Simulation summary

Crystal & Symmetry & System & Functional & Remark & Result \\
\hline
wurtzite Zn0.67Mg0.33O:Ce with 2.08% cation-site substitution and 2.08% of cation sites vacant for charge compensation & - & σ = 0, Zn30Mg16CeO48 SQS (one configuration), lowest path found for P reversal of 48 f.u., no constraint on the path & HSE06 on r2SCAN+rVV10 geometries & - & theoretical band gap (at the transition state) 2.9 eV \\
surface formed when 18.8 O atoms per nm² are added to clean Ge(100) with p(2×2) dimer buckling & - & recoil ejection of GeO from the surface, kick along the outward normal to the group GeO as a whole with ligands that it shared with its neighbours, which has 3 Ge-O and 1 O-Ge bonds to the surface and whose Ge lies 1.11 Å below the highest atom, 1.28 nm² cell at 0 K, one trajectory after a recoil of 18.21 eV, the departing fragment being the kicked atoms with any ligands that hung on them, less any that have broken away & r2SCAN molecular dynamics & - & kinetic energy of the departing fragment along the normal (at 100.11 fs) 1.32 eV; kinetic energy of the departing fragment along the normal (at 134.23 fs) 0.67 eV; kinetic energy of the departing fragment along the normal (at 181.9 fs) 0.32 eV \\
Ga dangling bond (backed by three N) after F addition, near the interface of Si3N4 on the polar faces of GaN & - & interface 1 (Si3N4 on Ga-polar GaN(0001)), 0.6 Å into the GaN & r²SCAN & one site in one model; the site was built around H, so may be tight; a lower structure may be missing; not checked against measurements & passivation reaction energy (negative if exothermic) exchanging atoms with F2 molecules (Fermi level at mid-gap of GaN) -4.25 eV; passivation reaction energy (negative if exothermic) from HF, releasing 1/2 H2 (Fermi level at mid-gap of GaN) -1.43 eV \\
non-crystalline Si3N4 with surface concentrations [NH2] = 4.3 nm⁻² and [NH] = 4.3 nm⁻² & - & etch step (*N)2(*NH)SiF + HF(g) + HF(g) → (*N)(*NH)SiF2 + *NH + HF(g) (HF breaking the Si-N back bond (to *N), with a second HF as the proton's relay), central Si with r(Si–F) = 1.61 Å and r(Si–N) = 1.70, 1.78, 1.82 Å before reaction, scissile bond 1.78 Å, A_cell = 1.16 nm² & RPBE//r2SCAN+rVV10 & not checked against measurements; one patch of a glass that a learned potential made; one site of one small amorphous model; the surface is metastable, as it has a lower form & reaction energy (from the separated reactants to the separated products, at the best site found) -1.71 eV \\
amorphous In-Ga-O with In:Ga = 3:1 & - & In atom (bonded to 6 O at 2.06 to 2.47 Å), quenched, defect-free, sample ID 7 & LAK on r2SCAN geometries & such values missed their lab check, which had only other elements; a learned potential made the glass & quadrupole coupling C_Q of ¹¹⁵In 327 MHz \\
ferroelectric o-phase (Pca21) Hf0.5Zr0.5O2 (001) layer between two grounded Ta-terminated TaN (111) contacts & - & 8 cation planes thick, ordered alloy, rock-salt TaN strained to fit the film, abrupt single-domain model, polarization counted from cubic fluorite, with 1/2 O removed and 1/2 F added for each outermost cation at its top interface, at the top electrode & TASK on r2SCAN+rVV10 geometries & the same calculation in r2SCAN+rVV10 missed its lab check; an electrode reconstructed; includes any change in the interface's bonding & change in the electron barrier on polarization switching (pointing away from the electrode minus toward it) -0.46 eV \\
amorphous oxide with a metal composition of In:Ga:Zn = 2:3:1 & - & O atom (neighbours In at 2.05 Å (which has 5 O), In at 2.08 Å (6 O), In at 2.13 Å (6 O)), melt-quench model no. 5, without defects, 1 eV smearing, energy calibration from the experimental ZnO peak position & r2SCAN with a full core hole & such values missed their lab check; a learned potential made the glass & onset of the O K-edge absorption (where the cross-section reaches 0.25 Mb) 531.22 eV; centroid of the O K-edge absorption (over 528 to 548 eV) 538.29 eV; peak energy of the O K-edge absorption (1st of 3 peaks) 532.6 eV; peak energy of the O K-edge absorption (2nd of 3 peaks) 537.2 eV; peak energy of the O K-edge absorption (3rd of 3 peaks) 542.7 eV \\
dissociation of adsorbed MoOCl4 into adsorbed MoOCl3 and Cl on B-precovered Mo(321) (16.2 B atoms per nm²) & - & lateral cell area: 1.11 nm² & harmonic transition-state theory on optB88-vdW//rev-vdW-DF2 & the same calculation in rev-vdW-DF2 missed its lab check on clean surfaces' barriers; the search may have missed a lower arrangement of the layer; may be too fast, as any rise to the separated fragments isn't counted & log10 of the reaction probability per collision from the gas (300 °C) 0.0 \\
single Cr atom adsorbed on clean InP(110) & - & - & r2SCAN+rVV10 & this method missed its lab check on metal adatoms; the adatom is metastable, as it's lower once it enters or rearranges the surface; it lies within the top layers, so is no ordinary adatom & adsorption energy from the free atom (negative if bound) -2.269 eV \\
gaseous MoO2Cl2(AsH3) & - & name: (arsine)dichlorodioxomolybdenum & G0W0@ωB97X-D3(BJ)//ωB97X-D3(BJ) & not checked against measurements & binding energy of occupied level 1 (counted from the highest, with levels of like energy grouped) 10.5 eV; binding energy of occupied level 2 (counted from the highest, with levels of like energy grouped) 11.6 eV; binding energy of occupied level 3 (counted from the highest, with levels of like energy grouped) 11.7 eV; binding energy of occupied level 4 (counted from the highest, with levels of like energy grouped) 11.9 eV; binding energy of occupied level 5 (counted from the highest, with levels of like energy grouped) 12.2 eV; binding energy of occupied level 6 (counted from the highest, with levels of like energy grouped) 12.5 eV \\
gaseous FeCp(OH) & - & name: (cyclopentadienyl)(hydroxo)iron & binary-encounter-Bethe (BEB) theory on G0W0 levels//ωB97X-D3(BJ) & not checked against measurements & total electron-impact ionization cross section at 10 eV 0.375 Å²; total electron-impact ionization cross section at 12 eV 1.18 Å²; total electron-impact ionization cross section at 15 eV 2.92 Å²; total electron-impact ionization cross section at 20 eV 6.37 Å²; total electron-impact ionization cross section at 30 eV 11.5 Å²; total electron-impact ionization cross section at 50 eV 16.1 Å² \\
GaAs & - & substitutional silicon impurity at the arsenic site adjacent to a substitutional selenium impurity at the arsenic site, ground-state configuration in each charge state & r²SCAN & - & lowest principal value of the elastic dipole (positive if it expands the crystal) (charge 0) 0.8 eV; middle principal value of the elastic dipole (positive if it expands the crystal) (charge 0) 0.9 eV; highest principal value of the elastic dipole (positive if it expands the crystal) (charge 0) 1.2 eV \\
interstitial H near the interface of amorphous Al2O3 on amorphous Si3N4 & - & 2.3 Å into the amorphous Si3N4 from interface 2, bonded to 1 N at charge +1, bonded to 1 Al + 1 Si at charge -1, Fermi level at the VBM of amorphous Si3N4, against H2 molecules & r²SCAN & one site in one model; its depth differs with its charge; not checked against measurements & formation energy (charge -1) 1.30 eV \\
InGaZnO4 (amorphous, 6.9 surface OH per nm²) & - & C atom (in C3H10NOSn; bonded to 3 H and Sn) of the adsorbed product of the step O-SnMe(NMe2)2* + H2O → O-SnMe(NMe2)(OH)* + HNMe2 (earlier: SnMe(NMe2)3 binds at O-H and loses NMe2 as HNMe2), surface concentration Γ = 0.86 nm⁻² & HSE06 ΔSCF on r2SCAN+rVV10 geometries & its lab check passed, but had no case like this; one small patch, and a learned potential made the glass; the surface is metastable, as it has a lower form; the product may have lower forms & core-level C 1s binding energy (from the vacuum level of the adsorbate-free surface, calibrated to one measured line) 289.82 eV \\
rutile SnO2 & P42/mnm & Ga on Sn's site, charge +1, no free-carrier scattering, 1e20 defects/cm³, averaged over directions & PBEsol (partly with r2SCAN force constants) + T-matrix and Boltzmann transport & the same calculation in r2SCAN missed its lab check on dopants that give free carriers; the defect's scattering is probably a little low & reduction of the lattice thermal conductivity at 300 K 32 %; added thermal resistivity at 300 K 13 m K/kW \\
HfSiO4 & I41/amd & Ti on Hf's site next to a vacancy of Si, charge -3, spin 1/2, about Cs symmetry, nucleus: O with 2 Hf at 2.05 to 2.12 Å and 1 O at 2.21 Å, with the most spin & HSE06 & - & principal ¹⁷O hyperfine value (smallest in size) 64.4 MHz; principal ¹⁷O hyperfine value (middle in size) 66.7 MHz; principal ¹⁷O hyperfine value (largest in size) -326 MHz; core-polarization part of the isotropic ¹⁷O hyperfine coupling 112 MHz \\
PtAl2 & Fm-3m & vacancy-mediated migration of rhenium, substitutional on the Al site, paired with an Al vacancy, chemical potentials limited by the elemental phases or spontaneous vacancy formation, competing compounds neglected & RPBE on r2SCAN geometries & the same calculation in r2SCAN missed its lab check; a structure wasn't relaxed in its final electronic state; diffusion in real samples may be far faster & activation energy of diffusion with equilibrium vacancies (Pt-rich) 2.42 eV; activation energy of diffusion with equilibrium vacancies (Al-rich) 3.73 eV \\
ordered AlSb0.75As0.25 & P-43m & substitutional chromium impurity at the aluminum site, ordered alloy & r2SCAN+rVV10 with HSE06 band edges & spin-orbit coupling matters here, and is left out; less sure for a partly filled d or f shell; this method missed its lab check & transition level above valence band (+1/0) 0.22 eV; transition level below conduction band (+1/0) 1.21 eV; transition level above valence band (0/-1) 0.96 eV; transition level below conduction band (0/-1) 0.46 eV \\
amorphous oxide with a metal composition of In:Ga:Zn = 1:4:1 & - & O atom (bonded to 1 In, 1 Ga and 1 Zn; 3.18 Å from the defect) at an O vacancy (charge 0; the missing O was bonded to 1 Ga and 2 Zn; nearest metals Zn at 1.5 Å, Ga at 1.7 Å, Zn at 1.9 Å, Ga at 3.2 Å and In at 3.6 Å) & HSE06 on r2SCAN geometries & such values missed their lab check; a learned potential made the glass; includes a lasting rearrangement of the glass & quadrupole coupling C_Q of ¹⁷O 3.92 MHz \\
initially bare Si(100), with buckled dimers (p(2×2)), then modified (added Cl: 8.5 per nm²) & - & recoil ejection of SiCl2 from the surface, kick along the outward normal to the group SiCl2 as a whole, which has 2 Si-Si bonds to the surface and whose Si lies 3.57 Å below the highest atom, 1.18 nm² cell at 0 K, one trajectory after a recoil of 6.226 eV & r2SCAN molecular dynamics & - & magnetic moment within the SiCl2's atomic spheres (at 15.65 fs) 0.00 μB; magnetic moment within the SiCl2's atomic spheres (at 32.38 fs) 0.00 μB; magnetic moment within the SiCl2's atomic spheres (at 56.02 fs) 0.00 μB; magnetic moment within the SiCl2's atomic spheres (at 91.79 fs) 0.00 μB; magnetic moment within the SiCl2's atomic spheres (at 203.08 fs) 0.00 μB; magnetic moment within the SiCl2's atomic spheres (at 310.4 fs) 0.00 μB \\
amorphous In-Ga-Zn oxide (In:Ga:Zn = 2:1:3) & - & O atom (bonded to 1 In and 2 Ga at 1.82 to 2.15 Å), defect-free, quenched sample 6 & r2SCAN with semicore states & such values missed their lab check; a learned potential made the glass; the sign means little, as η is near 1 & quadrupole coupling C_Q of ¹⁷O 4.60 MHz \\
amorphous In-Ga-Zn oxide (In:Ga:Zn = 2:1:2) & - & O atom (bonded to 1 In and 3 Zn; 3.99 Å from the defect) at interstitial H (charge +1; as a hydroxyl; nearest metals Zn at 2.5 Å, In at 2.7 Å, Zn at 2.7 Å, In at 2.8 Å and In at 3.5 Å) & r²SCAN & not checked against measurements; a learned potential made the glass; includes a lasting rearrangement of the glass; without the cell's charged background, about 0.2 eV higher per unit of positive charge; with the core hole its sign may differ & initial-state O 1s binding-energy shift (relative to its element's mean in the defect-free film) -0.14 eV; initial-state O 1s binding-energy shift (relative to the same atom without the defect) 0.00 eV \\
N/Zr(0001) (single adatom) & - & - & transition-state theory on r2SCAN+rVV10 with PBEsol's prefactor & this method missed its lab check on barriers; the adatom is metastable, as it's lower once it enters or rearranges the surface; the slab's magnetism may be an artefact & rate per path of hopping in the easiest direction (25 °C) 0.018 s⁻¹; rate per path of hopping in the easiest direction (100 °C) 18 s⁻¹; rate per path of hopping in the easiest direction (250 °C) 46000 s⁻¹; rate per path of hopping in the easiest direction (400 °C) 3.6e+06 s⁻¹ \\
bilayer of α-In2Se3-type In2S3 (fourfold side up) on α-In2Se3-type In2S3 (fourfold side down) in AbBcA AcBbA stacking & - & under a normal load of 8 GPa, stacking sequence read from the bottom, uppercase = anion & r2SCAN+rVV10 & not checked against measurements; a layer's own planes slip at some shifts, so it may keep its form only by symmetry & energy (enthalpy) relative to AbBcA BaCcB stacking 576.37 meV per unit cell; interlayer spacing between the facing atomic planes 3.101 Å \\